Computed values

- Ba4ZnAg2Al (space group Pmm2): r2SCAN meta-GGA mass density 4.894 g/cm^3, average nearest-neighbor distance 3.064 Å, a-axis lattice constant 4.767 Å, lattice parameter b 5.210 Å, c 11.71 Å, average distance from Zn to its 2 nearest neighbors 2.675 Å
- cobalt gallium germanide Co$_{2}$Ga$_{2}$Ge (space group P-3m1, #164), (10-10) facet, d$_{slab}$ = 10.2 Å: GGA-PBEsol surface energy per unit area 1.98 J/m²
- cobalt palladium silicide Co$_{2}$PdSi$_{2}$ (space group P4/mbm, #127), $\mathrm{Bi_{Si}}$, 1 in every 12 substituted: GGA-PBEsol electronic DOS in a window of about ±0.4 eV centered on the Fermi energy 0.558 states/eV per atom
- indium aluminum nitride InAl$_{7}$N$_{8}$ (space group Pm, #6), $\mathrm{v_{N}}^{×}$ (site 5 of 8), supercell size: 32 atoms, reference: pure elements: DFT-LDA (remark: doubtful: it includes the strain energy of another functional's geometry) formation energy E$_{f}$ 6.18 eV
- Pt$_{4}$S$_{3}$Se$_{5}$, $\mathrm{Bi_{Pt}}$ (site 4 of 4) in a sheet, dopant: Bi, 25%: HSE06 hybrid DFT (remark: doubtful: a missing or small moment may come from starting with too little spin, or none) theoretical largest energy gap near the Fermi level 0.945 eV, theoretical HOMO-LUMO energy gap ΔE$_{HL}$ 0.000 eV, total spin magnetic moment of the cell 0.000 Bohr magnetons, largest on-site spin moment 0.000 Bohr magnetons
- B3 MgTe, $\mathrm{Ag_{Mg}}$, 1 in every 27 substituted: r2SCAN meta-GGA total spin magnetic moment of the cell 1 Bohr magnetons, largest on-site spin moment 0.119 Bohr magnetons
- scandium tin antimonide Sc$_{8}$SnSb$_{5}$ (space group I-4, #82), $\mathrm{Ar_{i}}^{×}$, simulation box of 28 atoms: optPBE-vdW electronic DOS in a window of about ±0.4 eV centered on the Fermi energy 0.870 states/eV per atom
- nickel bismuth telluride Ni$_{3}$Bi$_{2}$Te$_{2}$ (space group C2/m, #12), (001) facet, d$_{slab}$ = 11.5 Å: DFT-LDA WF 4.54 eV